First-principles data

formula & case & theory & remark & activation barrier from the adsorbed reactant [eV] \\
\hline
MoO(OH)* → MoO$_2$* + H* on Mo(111) & - & optB88-vdW//rev-vdW-DF2 & the same calculation in rev-vdW-DF2 missed its lab check & 0.77 \\
the reaction Ru(Me-amd)2(CO)* → Ru(Me-amd)2* + CO* on Ru(10-15) & Me-amd: N,N'-dimethylacetamidinate & rev-vdW-DF2 & this method missed its lab check; an earlier saddle may be higher; the top lies below the separated reactants or products & -0.01 \\
C6* (chain) → CCCCC* + C* on Rh(211) & chain-C6: a chain of bare carbon atoms & optB88-vdW//rev-vdW-DF2 & the same calculation in rev-vdW-DF2 missed its lab check & 1.12 \\